First-principles data

compound & symmetry & case & functional & remark & highest-frequency Γ mode without LO–TO splitting [cm^-1] \\
\hline
triclinic Cu$_{2}$AlGaSSe$_{3}$ & #1 & - & PET-MAD-S 1.6 (machine-learned potential) & without LO-TO splitting & 396 \\
Mo2RhAl & P4/mmm & - & MACE-MPA-0 (machine-learned potential) & without LO-TO splitting & 311 \\
tetragonal Sc$_{2}$CoSn & #123 & - & r2SCAN & doubtful: it relaxed to a cell whose proportions differ from the given one's by over 8%; without LO-TO splitting & 269 \\
Ag2ZnSi2 & C2/m & - & HSE06 & without LO-TO splitting & 442 \\
Nb8Si & I4/mmm & - & PBEsol & without LO-TO splitting & 300 \\
hexagonal Co$_{5}$Al & #189 & - & PET-OMat-S (machine-learned potential) & without LO-TO splitting & 347 \\
RbAlSbH & P63mc & - & PET-OMAD-S (machine-learned potential) & without LO-TO splitting & 1583 \\
monoclinic C$_{7}$H$_{9}$N & #15 & at a pressure of 6 GPa & r2SCAN+D3(BJ) & doubtful: the cell isn't fully relaxed; without LO-TO splitting & 3217 \\
rhombohedral LiF$_{2}$H & #166 & +4.5% biaxial strain in (11-20), no Poisson relaxation & PBEsol & without LO-TO splitting & 1701 \\
KAgO2 & C2/m & - & vdW-DF2 & without LO-TO splitting & 498 \\
Co4VGe & Pmc21 & - & PET-OMat-S (machine-learned potential) & without LO-TO splitting & 284 \\
tetragonal Pd$_{9}$AgBi$_{2}$ & #123 & - & PET-MAD-S 1.6 (machine-learned potential) & without LO-TO splitting & 187 \\
Cs2HfF4Cl2 & C2/m & - & PBEsol & without LO-TO splitting & 566 \\
orthorhombic MnFeGe & #59 & - & PBEsol & without LO-TO splitting & 309 \\
trigonal InScAl$_{2}$N$_{4}$ & #156 & - & PBEsol & without LO-TO splitting & 753 \\
trigonal Hg$_{5}$ZnS$_{4}$Te$_{2}$ & #156 & - & PET-MAD-S 1.6+D3(BJ) (machine-learned potential) & without LO-TO splitting & 306 \\
tetragonal Al$_{4}$SnSiS$_{2}$ & #82 & - & PET-OMat-S (machine-learned potential) & without LO-TO splitting & 416 \\
monoclinic CsHTe & #11 & - & PBEsol & without LO-TO splitting & 2006 \\
tetragonal Sr$_{2}$NiH$_{4}$ & #139 & - & SevenNet-l3i5+D3(BJ) (machine-learned potential) & without LO-TO splitting & 1831 \\
C6H4S4 & P21/c & - & PET-MAD-S 1.6+D3(BJ) (machine-learned potential) & without LO-TO splitting & 3224 \\
hexagonal Zn$_{4}$Pd$_{2}$GaAl & #187 & - & PET-OMat-S (machine-learned potential) & without LO-TO splitting & 310 \\
cubic MgTi$_{3}$C & #221 & - & PBEsol & without LO-TO splitting & 658 \\
nickeline (nickel arsenide) & - & - & r2SCAN & without LO-TO splitting & 285 \\
monoclinic TiTaO$_{4}$ & #12 & - & CHGNet 0.3.0 (machine-learned potential) & without LO-TO splitting & 667 \\
tetragonal V$_{5}$Se$_{2}$ & #139 & - & rVV10 & without LO-TO splitting & 311 \\
tetragonal NiIr$_{7}$ & #139 & - & MACE-MPA-0 (machine-learned potential) & without LO-TO splitting & 184 \\
trigonal In$_{2}$Al$_{4}$As$_{5}$Bi & #156 & - & PBEsol & without LO-TO splitting & 359 \\
tetragonal Hf$_{4}$RuAg$_{3}$ & #123 & - & PET-OMat-S (machine-learned potential) & without LO-TO splitting & 162 \\
Ag12CuIn3 & P4/mmm & - & PET-OMAD-S (machine-learned potential) & without LO-TO splitting & 179 \\
B2 CuZn & - & - & PET-OMat-S (machine-learned potential) & without LO-TO splitting & 195 \\
rhombohedral MgAuCl$_{3}$ & #148 & - & PET-OMAD-S (machine-learned potential) & without LO-TO splitting & 320 \\
1T-hafnium diselenide & #164 & - & LDA & without LO-TO splitting & 221 \\